Computed values

With r2SCAN+rVV10, we obtain for monoclinic La6SbAs2P3 (C2/m) a DOS at E_F of 0.041 per eV per atom.